When Y2Ge2O7 (Fd-3m) (temperature: 300) is calculated with Boltzmann equation in PET-MAD, on a structure that the potential relaxed and DFT didn't, the MLIP-BTE fraction of phonon thermal conductivity arising from intermode tunneling at room temperature is 8 %, the relative contribution of four-phonon processes to the scattering of heat-carrying modes at room temperature, from the Boltzmann transport equation with a machine-learned potential is 8 % and the phonon MFP at 50% of cumulative κ_L at room temperature from the Boltzmann transport equation with an MLIP is 46.4 nm.

We ran Boltzmann equation in PET-MAD, on a structure that the potential relaxed and DFT didn't on Cs2NbSbO6 (P21/m) (temperature: 300) and found that its MLIP-BTE fraction of phonon thermal conductivity arising from intermode tunneling at room temperature is 20 %, its relative contribution of four-phonon processes to the scattering of heat-carrying modes at room temperature, from the Boltzmann transport equation with a machine-learned potential is 15 % and its phonon MFP at 50% of cumulative κ_L at room temperature from the Boltzmann transport equation with an MLIP is 3.6 nm.